First-principles data

Formula, System, Theory, Remark, Result
Ru(0001) slab carrying a complete H adlayer in the fcc hollows, "MoCl5 adsorbed, 1.01 nm² surface unit cell", transition-state theory on optB88-vdW//r²SCAN+rVV10, not checked against measurements; another reaction may be faster; crowded by its periodic images; the adsorbed molecule is an ion, Arrhenius Ea for molecular desorption at 250 °C 0.67 eV; log10 of the first-order rate constant for molecular desorption in s⁻¹ at 150 °C 8.7; log10 of the first-order rate constant for molecular desorption in s⁻¹ at 250 °C 10.3; log10 of the first-order rate constant for molecular desorption in s⁻¹ at 350 °C 11.3; log10 of the first-order rate constant for molecular desorption in s⁻¹ at 450 °C 12.0
F-43m GaAs host with carbon incorporated at 3.7% of the arsenic lattice positions (8.1×10²⁰ cm⁻³), "periodic neutral impurities, r2SCAN lattice of the undoped host, spin-orbit coupling neglected", r2SCAN meta-GGA, the same calculation in HSE06 missed its lab check, "Burstein–Moss shift ΔEBM (undoped host, rigid bands, same hole concentration) 0.471 eV; plasma effective mass of holes (undoped host, rigid bands, same carrier density) 0.413 mₑ; bare plasma frequency ωp of the pristine host under rigid-band p-type doping to the same carrier density 1.65 eV"